Computed values

Q: What does one-shot HSE06 on r2SCAN+rVV10 orbitals and geometries give for I41/amd TiO₂ (anatase) as a freestanding (101) slab 6 cation layers thick (dopants in the second cation layer: 1 Sr for Ti and 1 O vacancy in a bare 2×1 cell of 39 Å²) (remark: not checked against measurements)?
A: The solution energy (taking up rock-salt SrO and giving off rutile TiO2) is 0.639 eV per Sr.